DFT results

Y4PdGa3 (Pmm2) / r2SCAN / total magnetic moment per atom 0.0 μB/atom
RbMnF4 (P2_1/c) / r²SCAN+U (remark: the magnetic order is undecided) / total magnetic moment per atom 0.7 μB/atom
KPO2F2 (Pnma) / r2SCAN / total magnetic moment per atom 0.0 μB/atom
CeThN2 (R-3m) / r2SCAN (remark: the magnetic order is undecided) / total magnetic moment per atom 0.0 μB/atom